Computed values

YRu2P2 (No. 139), (100) facet, 4.0-Å-thick slab | GGA-PBEsol | average DOS within approximately ±0.2 eV of the Fermi level: 0.753 states/eV per atom
In6Al (C2/m), neutral Al vacancy, 35-atom cell | LDA | average DOS within approximately ±0.4 eV of the Fermi level: 0.466 states/eV per atom
TiTaNb4N6 (P3m1) | r²SCAN | formation enthalpy: -1.38 eV/atom
KNaMg2F6 (P4/mmm), O substituting for F (2-fold site), 8.33% O | LDA | total spin magnetic moment of the cell: 1 μB | maximum atom-resolved spin moment: 0.682 μB
TaW3CN3 (No. 99) | LDA | average DOS within approximately ±0.4 eV of the Fermi level: 0.397 states/eV per atom
LiSbSe2 (No. 129), two-dimensional crystal, 2L | PBE+D3(BJ) | average nearest-neighbor distance: 2.674 Å | distance between the outermost atomic planes: 20.23 Å | average spacing between neighboring layers: 11.62 Å
Cu4Zn2HfTiSe8 (C2) | RPBE (remark: doubtful: it includes the strain energy of another functional's geometry) | formation enthalpy: -0.54 eV/atom
ZnSnBr6, substitutional Al impurity at the Sn site (Al_Sn) in a sheet, 1-in-4 replacement | MACE-MPA-0+D3(BJ) (machine-learned potential) | energy of substitution: -0.85 eV
Pt3NiSi4 (No. 11) | r2SCAN+rVV10 | average DOS within approximately ±0.4 eV of the Fermi level: 0.253 states/eV per atom
ZrTiSi4 (No. 22) | r²SCAN | average DOS within approximately ±0.4 eV of the Fermi level: 0.315 states/eV per atom
CaTi2S4 (No. 10), substitutional Pb impurity at the Ti site (Pb_Ti) (site 2 of 2), dopant: Pb, 25% | LDA | average DOS within approximately ±0.4 eV of the Fermi level: 0.422 states/eV per atom
K2TaNbO6 (No. 123) | GGA-PBE | a: 5.686 Å | c-axis length: 4.020 Å
Mn2SbBi (No. 187), (11-20) facet, 6.3-Å-thick slab | PW91 | total magnetic moment per atom: 1.80 Bohr magnetons per atom
GeSi7 (No. 146), substitutional Ga impurity at the Ge site (Ga_Ge), 1-in-4 replacement | MACE-MPA-0 (machine-learned potential) | energy of substitution: 0.14 eV
TiCo6Ge6 (No. 191), (10-11) facet, 7.6-Å-thick slab | GGA-PBE | average DOS within approximately ±0.2 eV of the Fermi level: 0.824 states/eV per atom
TaNbC2 (No. 187), (11-20) facet, 9.3-Å-thick slab | r²SCAN | surface formation energy: 2.41 J/m2
lead bromide (No. 62), two-dimensional crystal, layer number N = 1 | r2SCAN+rVV10 | electron affinity: 4.06 eV
ScAl3O6 (No. 146) | GGA-PBE (remark: doubtful: it includes the strain energy of another functional's geometry) | formation enthalpy: -3.05 eV/atom
Ti3NbAl2C2 (No. 156), substitutional N impurity at the C site (N_C) (next to 3 Nb and 3 Ti), 1-in-8 replacement | r2SCAN+SOC | average DOS within approximately ±0.4 eV of the Fermi level: 0.342 states/eV per atom
Ba4SnPb3S8 (No. 1) | LDA | hole conductivity effective mass (directional harmonic mean): 0.481 m0 | ΔH_mix relative to BaSnS2 (P21/c) and BaPbS2 (P21/c): 6.717 meV per atom
AgCuAl (No. 44) | AM05 | average DOS within approximately ±0.4 eV of the Fermi level: 0.235 states/eV per atom
HfZrO4 (P-4m2), neutral Zr vacancy, 24-atom cell | PBE0@PBE | theoretical max. energy gap near E_F: 3.217 eV | theoretical HOMO-LUMO energy gap ΔE_HL: 2.220 eV | total spin magnetic moment of the cell: 4 μB | maximum atom-resolved spin moment: 0.407 μB
RhCo, (100) film, about 8 Å thick ({0001} on the underlying hexagonal axes), with Al for the outermost Co | GGA-PBEsol | average nearest-neighbor distance: 2.523 Å | distance between the outermost atomic planes: 6.466 Å | distance from a substituted site to the nearest host atom in the film: 2.543 Å
Li2GaAlO4 (No. 12) | MACE-MPA-0 (machine-learned potential) | lowest zone-centre optic mode frequency (negative when imaginary): 219.9 1/cm